Computed values

CO$_2$ (P4$_2$/mnm) (at 1 GPa) was studied in PBEsol+D3(BJ) (remark: doubtful), where its reciprocal of the direction-averaged inverse hole effective mass equals 2.812 m_e.
PbCd2S3 (P3m1) was studied in DFT (r2SCAN), where its reciprocal of the direction-averaged inverse hole effective mass equals 0.852 m_e.
CdIn$_2$S$_4$ (R$\bar{3}$m) was studied in HLE16, where its reciprocal of the direction-averaged inverse hole effective mass equals 1.175 m_e. Measurements on CdIn2S4 (Fd-3m) find a hole mass of 0.3 m_e.
Ba$_3$La$_3$LuO$_9$ (R3) was studied in DFT-PBEsol, where its reciprocal of the direction-averaged inverse hole effective mass equals 1.504 m_e.
Lu$_2$SSe$_2$ (Immm) (+2% uniaxial strain along [001], other dimensions held) was studied in DFT (r2SCAN), where its reciprocal of the direction-averaged inverse hole effective mass equals 0.385 m_e, its strain energy per atom equals 1.764 meV/atom and its σ$_{uniaxial}$ (tensile > 0) equals 1.283 GPa.
half-Heusler ZrPdPb was studied in DFT (LDA), where its reciprocal of the direction-averaged inverse hole effective mass equals 0.501 m_e.
Cd3HgZn4Se8 (R3m) was studied in DFT (r2SCAN), where its reciprocal of the direction-averaged inverse hole effective mass equals 0.301 m_e.
C18H8N4O2 (C2/m) (at 1 GPa) was studied in HSE06+D3(BJ) (remark: doubtful), where its reciprocal of the direction-averaged inverse hole effective mass equals 1.746 m_e.
Within r²SCAN+rVV10, InB2N3 (P63/m) (at 1 GPa) is found to have a reciprocal of the direction-averaged inverse hole effective mass of 1.598 m_e.
Within r²SCAN-L, KYIn$_2$Cl$_6$ (R3) is found to have a reciprocal of the direction-averaged inverse hole effective mass of 4.276 m_e.
MgAg2SiS2Se2 (C2) was studied in DFT (LDA) (remark: doubtful), where its reciprocal of the direction-averaged inverse hole effective mass equals 1.089 m_e.
Within LAK, chalcopyrite MgSiN$_2$ (+1.2% biaxial strain in the (001) plane) is found to have a reciprocal of the direction-averaged inverse hole effective mass of 1.513 m_e, a strain energy per atom of 1.892 meV/atom and a ⟨σ$_∥$⟩ (tension positive) of 2.373 GPa.
Br$_3$F (Cmc2$_1$) (at 2 GPa) was studied in r²SCAN+D3(BJ), where its reciprocal of the direction-averaged inverse hole effective mass equals 1.649 m_e.
Within DFT (r2SCAN), La$_2$Zr$_2$O$_7$ pyrochlore (+1.2% biaxial strain in the (111) plane) (remark: doubtful) is found to have a reciprocal of the direction-averaged inverse hole effective mass of 0.831 m_e.
Mg$_2$SrUO$_6$ (R$\bar{3}$) was studied in PBEsol+U+D4 (remark: doubtful), where its reciprocal of the direction-averaged inverse hole effective mass equals 2.776 m_e.
Cd$_5$ZnS$_3$Se$_3$ (P3m1) was studied in r²SCAN+D3(BJ), where its reciprocal of the direction-averaged inverse hole effective mass equals 0.334 m_e.
GaBN2 (P-6m2) (at 3 GPa) was studied in rev-vdW-DF2 (remark: doubtful), where its reciprocal of the direction-averaged inverse hole effective mass equals 0.519 m_e.
Within DFT-PBEsol, Lu2Si2O7 (C2/m) is found to have a reciprocal of the direction-averaged inverse hole effective mass of 2.731 m_e.
C$_5$H$_4$N$_2$S$_2$ (P2$_1$/m) was studied in HSE12s (remark: doubtful), where its reciprocal of the direction-averaged inverse hole effective mass equals 3.238 m_e.
monoclinic Cu$_2$SiS$_3$ (Cc) was studied in r²SCAN+D3(BJ)-ATM, where its reciprocal of the direction-averaged inverse hole effective mass equals 0.712 m_e.
ZrTiPt$_2$Si$_2$ (R3m) was studied in DFT (r2SCAN), where its reciprocal of the direction-averaged inverse hole effective mass equals 0.580 m_e, its Hill shear modulus equals 72.59 GPa, its Hill-averaged Young's modulus equals 190.9 GPa, its C$_{11}$ equals 280.7 GPa and its C$_{12}$ equals 121.5 GPa.
Ba$_3$In$_2$O$_5$Se (P4/mmm) was studied in DFT-PBEsol, where its reciprocal of the direction-averaged inverse hole effective mass equals 0.669 m_e, its Hill shear modulus equals 35.16 GPa, its Hill-averaged Young's modulus equals 91.98 GPa, its C$_{11}$ equals 152.2 GPa and its C$_{12}$ equals 92.51 GPa.
Within LDA (VWN), zinc-blende BeS (F-43m) (-1% biaxial strain in the (001) plane) is found to have a reciprocal of the direction-averaged inverse hole effective mass of 0.468 m_e.
Within rVV10, CTe$_2$ (Pbcn) (+1.6% biaxial strain in the (001) plane, other dimensions held) (remark: doubtful) is found to have a reciprocal of the direction-averaged inverse hole effective mass of 0.349 m_e.
Hf3ZrO8 (P-4m2) (-2% biaxial strain in the (001) plane) was studied in GLLB-SC (remark: doubtful), where its reciprocal of the direction-averaged inverse hole effective mass equals 1.466 m_e.
Within DFT (r2SCAN), Pb4STe3 (R-3m) is found to have a reciprocal of the direction-averaged inverse hole effective mass of 0.158 m_e.
Within DFT (r2SCAN), CaOF (C2/m) (remark: doubtful) is found to have a reciprocal of the direction-averaged inverse hole effective mass of 7.571 m_e.
O1-NiO$_2$ (+1.6% uniaxial strain along [1-100]) was studied in MGGAC (remark: doubtful), where its reciprocal of the direction-averaged inverse hole effective mass equals 2.001 m_e.
weberite-type La$_3$NbO$_7$ (Pnma) (-1.2% biaxial strain in the (100) plane) was studied in DFT (r2SCAN), where its reciprocal of the direction-averaged inverse hole effective mass equals 2.298 m_e, its strain energy per atom equals 2.631 meV/atom and its ⟨σ$_∥$⟩ (tension positive) equals -2.360 GPa.
Within r²SCAN+rVV10, PbS$_2$ (P6$_3$mc) (remark: doubtful: the gap is so narrow that the bands may be inverted) is found to have a reciprocal of the direction-averaged inverse hole effective mass of 1.004 m_e.
Within DFT (r2SCAN), ordered Mg$_{0.8}$Zn$_{0.2}$S (R3m) is found to have a reciprocal of the direction-averaged inverse hole effective mass of 0.678 m_e.
CsKMg$_2$BiSb (Aem2) was studied in optPBE-vdW, where its reciprocal of the direction-averaged inverse hole effective mass equals 0.461 m_e.